Simulation summary

PBEsol ΔSCF on r²SCAN+rVV10 geometries run on hydroxylated monoclinic ZrO2(-111), with 4.5 bridging OH per nm², surface Zr atom (bonded to 6 O, and to Cl of the adsorbate; 1.6 Å below the adsorbate-free surface's top heavy atom; one of 2 alike) beside reacted Si(nPr)Cl3 (split into C3H7Cl2Si (on O and Zr) and Cl (on Zr)), coverage 0.75 per nm² (remark: its lab check passed, but had no case like this; other products may be lower; less sure for a transition metal in a compound) finished: Zr 3d5/2 chemical shift referenced to the substrate's own Zr 3d5/2 line = 0.09 eV
PBEsol ΔSCF on r²SCAN+rVV10 geometries run on α-cristobalite SiO2(101) with 4.9 Q³ silanols/nm², Zr atom (bonded to 4 Br, and to 2 O of the surface) of intact adsorbed ZrBr4, 0.61 nm⁻² coverage (remark: not checked against measurements; less sure for a transition metal in a compound) finished: Zr 3d5/2 chemical shift referenced to the zirconium atom bonded to 4 Br in the free ZrBr4 molecule = -0.57 eV